NbO8SiTa2 (P-4m2, no. 115) was studied in PET-OMat-S (machine-learned potential), where its volume equals 10.7 A^3/atom.